Calculated properties

DFT-HSE06 predicts that CoFe2NiPt2(110) surface (P4mm, no. 99) (7.5 Å thick layer) (remark: doubtful) has a work function of 4.61 eV.
AM05 gives a neutral Ir vacancy in BaIr2 (P4332) (24-atom cell, Ir-rich) (remark: doubtful: it includes the strain energy of another functional's geometry) a defect formation energy of 3.05 eV.
DFT-r2SCAN predicts that a neutral cobalt monovacancy (next to 1 Pd and 6 Te) in Co2NiPdTe6 (R3, no. 146) (vs. pure elements, 30 atoms/cell) (remark: doubtful: it relaxed to a cell whose proportions differ from the given one's by over 8%) has a defect formation energy of 0.21 eV.
DFT-r2SCAN predicts that a tellurium dopant on an arsenic site (site 1 of 2) in As4La5Sb (Immm, no. 71) (substitution level 1/12) has a lattice constant a of 4.439 Å, a lattice constant b of 6.303 Å, a lattice constant c of 22.28 Å, a mean distance from the doped site to its 6 nearest neighbours of 3.276 Å and a change in volume per atom of 0.861 %.
r2SCAN+SOC predicts that a neutral titanium-on-tellurium antisite defect (next to 3 Hf) in a sheet of Hf2Te6Ti (vs. pure elements, 27 atoms/cell) (remark: doubtful: it includes the strain energy of another functional's geometry) has a defect formation energy of 4.04 eV.
DFT-PBEsol gives BeS2Zn(100) surface (Pna2_1, no. 33) (15.5 Å thick layer) an electron affinity of 3.00 eV.
PET-OMat-S (machine-learned potential) predicts that AsMoP (P1, no. 1) has an energy of formation of -0.34 eV per atom.
SG4 gives the (100) surface of HfPtZn (Cmcm) (6.5 Å film) (remark: doubtful) a density of states within about 0.2 eV of the Fermi level of 0.667 states/eV per atom.
DFT-PBEsol gives AuLa2(001) surface (Pnma, no. 62) (9.4 Å thick layer) a surface energy of 0.89 J/m².
r2SCAN+D3(BJ)-ATM gives P substituting for S (site 2 of 2) in SeS (P212121) (1 in 16) a net spin moment of the cell of 1 μB and a largest spin moment on one atom of 0.270 μB.
DFT-PBEsol predicts that L12 MnPd3(111) surface (6.7 Å thick layer) has a surface energy of 1.75 J/m².
PBEsol+DMFT gives NbS2Se2Sn (P-3m1, no. 164) a largest lasting moment of a d shell in the paramagnet of 0.202 μB and a largest instantaneous moment of a d shell of 1.710 μB.
HSEsol predicts that IrSn4(100) surface (P4/nbm, no. 125) (9.5 Å thick layer) (remark: doubtful) has a density of states within about 0.2 eV of the Fermi level of 0.506 states/eV per atom.
WC gives Cd2MgS3(010) surface (Cmc2_1, no. 36) (7.1 Å thick layer) (remark: doubtful: it includes the strain energy of another functional's geometry) a surface energy of 0.48 J/m².
r2SCAN+SOC gives a hafnium dopant on a zirconium site (site 2 of 3) in N2Zr5 (P-1, no. 2) (substitution level 1/20) a density of states within about 0.4 eV of the Fermi level of 0.626 states/eV per atom.
SevenNet-0 (machine-learned potential) predicts that BaSr3Sn2O8 (Amm2) (remark: doubtful: the cell and its end members may not have kept one structure) has an energy of mixing from Ba2SnO4 and Sr2SnO4 in the I4/mmm structure of 10.20 meV/atom.